{"formula": "tetragonal Ag5OF4", "sg": "I4/m, no. 87", "xc": "DFT (r2SCAN)", "mean Bader basin volume (Ag) [Å³]": 16.8, "mean Bader basin volume (O) [Å³]": 10.7, "mean Bader basin volume (F) [Å³]": 11.7}
{"formula": "orthorhombic Ti-Mo-Zn compound Ti3MoZn", "sg": "Cmcm, no. 63", "xc": "DFT (r2SCAN)", "mean Bader basin volume (Ti) [Å³]": 12.7, "mean Bader basin volume (Mo) [Å³]": 23.0, "mean Bader basin volume (Zn) [Å³]": 17.4}
{"formula": "DyNi9In2", "sg": "P4/mbm", "xc": "DFT (r2SCAN)", "mean Bader basin volume (Dy) [Å³]": 15.6, "mean Bader basin volume (Ni) [Å³]": 12.5, "mean Bader basin volume (In) [Å³]": 16.1}
{"formula": "C45H27EuO6", "sg": "P1", "xc": "r²SCAN+rVV10", "mean Bader basin volume (Eu) [Å³]": 15.2, "mean Bader basin volume (H) [Å³]": 7.2, "mean Bader basin volume (C) [Å³]": 10.2, "mean Bader basin volume (O) [Å³]": 15.0}
{"formula": "orthorhombic Ni-Ir-Zn compound Ni3IrZn4", "sg": "Pmmm, no. 47", "xc": "DFT (r2SCAN)", "mean Bader basin volume (Ni) [Å³]": 12.1, "mean Bader basin volume (Ir) [Å³]": 17.9, "mean Bader basin volume (Zn) [Å³]": 10.8}
{"formula": "triclinic C32H36Cl2N4O4Ru", "sg": "P-1, no. 2", "xc": "r²SCAN+rVV10", "mean Bader basin volume (N) [Å³]": 11.4, "mean Bader basin volume (H) [Å³]": 6.2, "mean Bader basin volume (Ru) [Å³]": 13.3, "mean Bader basin volume (C) [Å³]": 10.0, "mean Bader basin volume (O) [Å³]": 16.8, "mean Bader basin volume (Cl) [Å³]": 30.6}
{"formula": "rhombohedral Sr-Ir-Zn-Sn compound SrIrZnSn", "sg": "R3m, no. 160", "xc": "DFT (r2SCAN)", "mean Bader basin volume (Sr) [Å³]": 20.9, "mean Bader basin volume (Ir) [Å³]": 29.5, "mean Bader basin volume (Zn) [Å³]": 17.2, "mean Bader basin volume (Sn) [Å³]": 29.0}
{"formula": "hexagonal Mn10Ge3Si3", "sg": "P-62m, no. 189", "xc": "DFT (r2SCAN)", "mean Bader basin volume (Mn) [Å³]": 11.8, "mean Bader basin volume (Ge) [Å³]": 16.0, "mean Bader basin volume (Si) [Å³]": 15.5}